aqueous H₂O₂ oxidation of the Si-H bond of SiH₂(NH₂)-H, a model cluster for H-rich nitride or polysilazane, 3 additional explicit water molecules, 1 M etchant, stepwise oxidation | ωB97M-V/SMD//B3LYP-D4 (remark: this method missed its lab check; probably too high, as this functional overestimates saddles with a long O-O bond) | TS2 electronic energy relative to the reactant asymptote, concerted H-O formation with Si-H and O-O cleavage: 24.6 kJ mol⁻¹
oxidation by aqueous HO₂⁻ of the Ge–Ge bond in germanium modeled as a Ge(OH)F₂–GeH₃ cluster, 3 additional explicit water molecules, 1 M etchant, stepwise oxidation | ωB97M-V/SMD//B3LYP-D4 (remark: this method missed its lab check; probably too high, as this functional overestimates saddles with a long O-O bond) | electronic energy of the second transition state relative to the separated reactants (Ge-O forms and O-O breaks): -18.0 kJ/mol
aqueous oxidation of the Si-H bond of an edge SiH-H group on an H-capped ten-atom silicon cage modelling the Si(100) face, by H₂O₂ with NH₃, 3 extra waters included explicitly, relative to the preassociated etchant at 1 M, multistep oxidation path | ωB97M-V/SMD//B3LYP-D4 (remark: this method missed its lab check; probably too high, as this functional overestimates saddles with a long O-O bond) | electronic energy of the second transition state relative to the separated reactants, H-O forms, Si-H breaks, O-O breaks and H transfer: 47.7 kJ mol⁻¹
Si-Ge bond breaking by HF₂⁻(aq) in SiGe modeled as a SiH₂(GeH₃)-GeH₃ cluster, 4 additional explicit water molecules, 1 M etchant, associative mechanism | ωB97M-V/SMD//B3LYP-D4 (remark: this method missed its lab check; no saddle was found, so a constrained structure stands in for it) | electronic energy of the silicon–germanium bond cleavage transition state (TS2) referenced to the infinitely separated reactants: 25.9 kJ mol⁻¹
Ti–N bond scission by H₃PO₄(aq) in the TiF₃-NHTi(OH)₃ cluster model of an oxidized Ti nitride surface, 3 additional explicit water molecules, 1 M etchant, pathway in which the metal first binds the incoming group | ωB97M-V/SMD//B3LYP-D4 (remark: this method missed its lab check; no saddle was found, so a constrained structure stands in for it; includes the metal's uptake of water; the metal may hold too few waters; forms with a further bridge, which can be much lower, were left out) | electronic energy of the titanium–nitrogen bond cleavage transition state (TS2) referenced to the infinitely separated reactants: -157.5 kJ mol⁻¹
H₃PO₄-mediated Al–P bond scission in the AlP model cluster AlCl₂(H₂O)-PH₂ in water, 3 additional explicit water molecules, 1 M etchant, pathway in which the metal first binds the incoming group | ωB97M-V/SMD//B3LYP-D4 (remark: this method missed its lab check; the vibrations don't confirm a saddle; includes the metal's uptake of water; the metal may hold too few waters) | electronic energy of TS2 (Al–O bond formation) relative to separated reactants: -104.9 kJ mol⁻¹
aqueous cleavage of the Si-As bond of SiH2(OH)-AsH2 (a cluster model of arsenic-doped silicon) by acid hydrolysis with H3O⁺, 3 additional explicit water molecules, 1 M etchant, associative mechanism | ωB97M-V/SMD//B3LYP-D4 (remark: this method missed its lab check; no saddle was found, so a constrained structure stands in for it; probably too high, as the hydronium must stay beside the bond) | electronic energy of TS2 (Si–O bond formation) relative to separated reactants: 17.9 kJ mol⁻¹
the aqueous cleavage of the Ge-Si bond of Ge(SiH3)2(OH)-SiH3 (a cluster model of SiGe) by NH2O⁻, 3 further explicit waters, etchant at 1 mol/L, associative path | ωB97M-V/SMD//B3LYP-D4 (remark: this method missed its lab check; no saddle was found, so a constrained structure stands in for it) | electronic energy of the germanium–silicon bond cleavage transition state (TS2) referenced to the infinitely separated reactants: 25.4 kJ mol⁻¹